Calculated properties

crystal; space group; system; functional; remark; result
one Ni adatom on strained Ti(0001) (ε_xx = ε_yy = +3%); -; -; transition-state theory on r2SCAN+rVV10 with PBEsol's prefactor; "not checked against measurements; the adatom is metastable, as it's lower once it enters or rearranges the surface"; "adatom hop rate per path along the easy diffusion direction at 25 °C 2e+10 s⁻¹; adatom hop rate per path along the easy diffusion direction at 100 °C 5.6e+10 s⁻¹"
surface step Zr(C₂H₅)F₃* → ZrF₃* + C₂H₅* on Al-terminated ZrAl₃(110) with the D0₂₃ structure; -; -; optB88-vdW//rev-vdW-DF2; the same calculation in rev-vdW-DF2 missed its lab check; E_a from the adsorbed reactant 0.97 eV
a-In–Ga–Zn–O with cation ratio In:Ga:Zn = 2:1:3; -; "Zn atom (bonded to 4 O; 3.80 Å from the defect) at two interstitial H from a split H2 (charge 0; as one H on metal and a hydroxyl; the metals nearest to either H are Zn at 1.7 Å, Zn at 1.8 Å, Zn at 2.2 Å, In at 2.6 Å and In at 2.8 Å)"; DFT (r2SCAN); "such values missed their lab check; a learned potential made the glass"; "⁶⁷Zn NQCC (C_Q) 23.7 MHz; asymmetry η_Q of the quadrupole coupling tensor 0.72"
diamond-structure Ge (Fd-3m) in which Se replaces 1.56% of the atoms (N_Se = 6.8×10²⁰ cm⁻³); -; periodic arrangement of neutral dopant atoms, undoped bulk r2SCAN cell dimensions, without spin-orbit coupling, E_CBM evaluated at L; LAK on r2SCAN geometries; "not checked against measurements; its carriers are neither clearly free nor bound"; calculated ΔE_g on doping (host-like band edges) -0.023 eV
Si–O bond scission in Si(CH₃)(OH)₂–OSiH₃ (low-k SiCOH cluster model) by H₃PO₄ together with H₃O⁺ in water; -; 1 mol dm⁻³ preassociated etchant, 3 further water molecules treated explicitly, direct adduct-free route, not the lowest-lying one located; PBE0-D3(BJ)/SMD//B3LYP-D4; this method missed its lab check; Gibbs free energy of activation ΔG‡ at 25 °C for the greatest climb from the reactants or any previously reached minimum 77.5 kJ/mol
H₂ adsorbed on the mixed aluminum/cobalt-terminated (110) face of CoAl already covered with 7.7 chlorine atoms per square nanometer; -; lateral cell area: 0.91 nm²; RPBE//rev-vdW-DF2; "the same calculation in rev-vdW-DF2 missed its lab check on clean surfaces; it may split as it lands"; E_ads (negative if bound) 0.03 eV
hexagonal La₂O₃; -; O vacancy paired with a H interstitial, charge -3, spin 1, on the O site with 4 La at a mean 2.39 Å, about C3v symmetry, nucleus: La with 7 O at 2.34 to 2.76 Å, 4.02 Å from the atom with the most spin, mean of 6 alike; PBEsol on HSE06 geometries; "hardly checked against measurements for such a metal; not fully relaxed; the orbital term is left out, and may be large; the isotropic part lacks core polarization"; "isotropic hyperfine constant a_iso of ¹³⁹La 2.48 MHz; axial component T of the ¹³⁹La A-tensor (A∥ = a_iso + 2T) 0.12 MHz"
Co on the Si site at the Σ11 (113)[11̄0] symmetric tilt grain boundary in fluorite NiSi₂; -; solute coverage of one atom per 0.72 nm²; DFT (r2SCAN); "not checked against measurements; the cut leaves faces that lie above the crystal's plain ones"; "change in ideal work of separation per segregant atom, Rice-Wang thermodynamic model, segregant at its most favourable site on either fracture surface (negative if embrittling) 0.71 eV; ΔW_sep (solute at its lowest-energy fracture-surface site) 0.16 J/m²; segregation energy at the free surface for the solute in its preferred site on either fracture surface, zero at a substitutional site in bulk NiSi₂ (negative = segregates) 0.34 eV"
gaseous Y(NEtMe)2(OH); -; name: bis(ethylmethylamido)(hydroxo)yttrium; binary-encounter-Bethe (BEB) theory on Hartree-Fock orbitals with an ωB97M-V threshold; not checked against measurements; "total ionization cross section at an incident electron energy of 8 eV 0.149 Å²; total ionization cross section at an incident electron energy of 10 eV 0.862 Å²; total ionization cross section at an incident electron energy of 12 eV 1.74 Å²; total ionization cross section at an incident electron energy of 15 eV 4.13 Å²; total ionization cross section at an incident electron energy of 20 eV 9.77 Å²; total ionization cross section at an incident electron energy of 30 eV 18.1 Å²"
C; Fd-3m; Al on C's site next to Mg on C's site, charge 0, spin 1/2, about Cs symmetry, nucleus: C with 4 C at 1.53 to 1.55 Å, 2.43 Å from the atom with the most spin, mean of 2 alike; hybrid DFT (HSE06); -; "A_iso(¹³C) 10.6 MHz; dipolar ¹³C hyperfine coupling constant T (A∥ = a_iso + 2T) 2.72 MHz; N↑ − N↓ in the atom's Voronoi cell 0.019 electrons; atomic s spin population ρ_s (PAW sphere) 0.002 electrons; integrated p spin density inside the atomic PAW sphere 0.013 electrons"
amorphous In-Zn oxide (In:Zn = 2:1); -; "O atom (bonded to 3 In; 3.64 Å from the defect) at an O vacancy holding one H (charge +1; as H on metal; the missing O was bonded to 3 In; nearest metals In at 2.0 Å, In at 2.3 Å, In at 3.4 Å, In at 3.6 Å and In at 3.8 Å)"; LAK on r2SCAN geometries; "such values missed their lab check; a learned potential made the glass"; ¹⁷O quadrupolar coupling constant C_Q 4.70 MHz
clean m-HfO₂(1̄11); -; "C atom (in C2H6N; bonded to 3 H and N; one of 2 alike) of the adsorbed product of the step Ta(NMe2)5 → Ta(NMe2)4* + NMe2*, adsorbed at an areal density of 0.76/nm²"; r2SCAN+rVV10; the product may have lower forms; "shortest C–H bond length 1.09 Å; maximum C–H bond length 1.10 Å; interatomic distance between bonded C and N atoms 1.45 Å; Δz above the uppermost heavy atom of the adsorbate-free surface 2.1 Å"
bare (100) face of TiN; -; F atom (bonded to Ti of the surface) of reacted hexafluorobutadiene (split into C4F5 (on Ti) and F (on Ti)), adsorbed at an areal density of 0.86/nm²; PBEsol ΔSCF on r2SCAN+rVV10 geometries; "not checked against measurements; other products may be lower"; E_B(F 1s) plus adsorbate-free surface work function, minus E_B of F bonded to C in gaseous C₄F₆ (F–C 1.35 Å) -6.92 eV
the reactant complex of the gas-phase abstraction Ir(Me-amd)(CO)2 + NH2 → Ir(CH3NC(CH2)NCH3)(CO)2 + NH3; -; "doublet; Me-amd: N,N'-dimethylacetamidinate"; r2SCAN-D4//ωB97X-D3(BJ); not checked against measurements; enthalpy relative to the separated reactants at 298 K -18.8 kJ/mol
NbAl3; I4/mmm; D022 structure, in shear on (001) along [010], other stresses relaxed; DFT (r2SCAN); "not checked against measurements; in r2SCAN an instability sets in before the peak"; critical engineering shear strain at the stress peak 31.5 %
NH₂/H-terminated GaN(101̄0) (one NH₂ per surface Ga, one H per surface N); -; reaction N-H* + Ti(NMe2)4 → N-Ti(NMe2)3* + HNMe2 (first ligand exchange), lateral cell size 0.99 nm²; r2SCAN+rVV10; -; "energy of the slab's highest occupied state with respect to vacuum prior to reaction -5.09 eV; lowest unoccupied orbital energy of the unreacted slab on the vacuum scale -2.53 eV; out-of-plane dipole moment change per cell from the starting surface to the transition state (outward positive) 0.06 e Å"